We ran PBE0-D3(BJ) on the gas-phase reaction Co(allyl)(CO)3 → Co(allyl)(CO)2 + CO and found that its Co-C bond length to the leaving ligand in the reactant is 1.797 Å, its Σ(Wiberg-Mayer bond orders) to the leaving ligand is 0.64, its relaxed force constant of the cleaved bond, before cleavage is 248 N/m, its Bader charge of the leaving ligand in the reactant is -0.16 e and its bond snapping energy (electronic, unrelaxed fragments) is 164 kJ mol⁻¹.
When a surface Ge atom (bonded to 3 Ge, and to Al of the adsorbate; 0.3 Å below the adsorbate-free surface's top heavy atom) beside reacted AlMe3 (split into C2H6Al (on Ge) and CH3 (on Ge)) on bare Ge(100), with buckled dimers (p(2×2)) (coverage 0.78 per nm²) is calculated with HSE06 ΔSCF on r2SCAN+rVV10 geometries (remark: its lab check passed, but had no case like this; a 3p hole stands in for the 3d one; other products may be lower), the Ge 3d5/2 binding energy (referenced to the vacuum level of the adsorbate-free surface, calibrated to one measured line) is 33.65 eV and the Ge 3d5/2 core-level shift with respect to the substrate line is -0.17 eV.
When the reaction S(g) → S(surface) on S-adsorbed Al(111) (θ = 4.8 S/nm², initially adsorbate-free surface) (periodic surface cell, 0.83 nm² in area) is calculated with RPBE//r2SCAN+rVV10 (remark: r2SCAN+rVV10 missed its lab check), the coverage-averaged reaction energy, 0 → this coverage is -4.42 eV.
We ran detailed balance with unit sticking on rev-vdW-DF2 on PF3 on Si-terminated RhSi(011) in the MnP structure, indexed with b < a < c (remark: this method missed its lab check on binding energies) and found that its desorption rate constant at 200 °C, log10(k/s⁻¹) is 4.9, its desorption rate constant at 300 °C, log10(k/s⁻¹) is 6.9 and its desorption rate constant at 400 °C, log10(k/s⁻¹) is 8.2.
When an unsupported (111) nanosheet comprising 2 cationic layers of orthorhombic Pca21-Hf0.5Zr0.5O2 (spontaneous polarization along c, Hf/Zr/Hf/Zr plane sequence, bare slab) is calculated with r2SCAN+rVV10 (remark: this method missed its lab check), the bulk-referenced out-of-plane strain between cation planes 1 and 2 (labeled from the face with positive bound polarization charge) is -0.5 %.
We ran r2SCAN on r2SCAN+rVV10 geometries on the reaction Si-O + H2 → Si-H + H-O of one molecule with one Si-O bond in amorphous silicon oxyfluoride (SiOF) whose F atomic fraction is 7% (represented by Si36F8O68) (at a typical Si–O–Si linkage of 150°, breaking bond 1.62 Å, target Si bonded to 4 O, leaving O to 2 Si) (remark: barely checked against measurements; the glass is a bond-switching model; probably about 0.2 eV too low, to judge by coupled cluster on molecules) and found that its energy of the transition state with respect to the separated reactants (free molecule and glass) is 2.73 eV and its reaction barrier measured from the molecule's most stable state beside the bond is 2.78 eV.
We ran rev-vdW-DF2 on CFO on Ir(211) (remark: this method missed its lab check) and found that its ΔE_form (ref. H2O(g), CH4(g), HF(g), H2(g)) is 0.94 eV.
We ran ωB97M(2)//PBE0-D3(BJ) on the gas-phase reaction WF6 + H2 → WHF5 + HF (remark: not checked against measurements) and found that its ΔH_298K for the reaction is 157.8 kJ mol⁻¹.